Simulation summary

Compound & Symmetry & System & Method & Result \\
\hline
Hf & - & film with its surfaces parallel to the (10-10) planes, thickness ≈ 11 Å & r²SCAN+rVV10 & work function 3.97 eV \\
AlCu & P-6m2 & (11-20) surface, 5.5 Å film & r²SCAN & mean distance to the nearest neighbour 2.469 Å; distance between the film's outermost nuclei 4.093 Å; shortest distance between two atoms 2.458 Å \\
Cd2SeTe & P4/nmm & - & PBEsol & density of states within about 0.2 eV of the Fermi level 0.324 states/eV per atom \\
MoWTe4 & P-6m2 & W_Te^0 defect (next to 3 W), 24-atom host supercell & rev-vdW-DF2 & calculated gap between filled and empty levels 0.000 eV \\